wurtzite ZnO(10$\bar{1}$0) bearing 11.9 F per nm² after fluorination, surface Zn atom (bonded to 2 O and 2 F, and to F of the adsorbate; 2.7 Å below the adsorbate-free surface's top heavy atom) beside reacted HF (split into F (on Zn) and H (on O)), coverage 0.75 per nm² by PBEsol ΔSCF on r²SCAN+rVV10 geometries (remark: its lab check passed, but had no case like this; the surface is metastable, as it has a lower form; its calibration, in a metal, may not carry over; other products may be lower) => Zn 2p3/2 core-level binding energy (CLBE, from the surface's pre-adsorption vacuum level, aligned to one measured peak) 1028.42 eV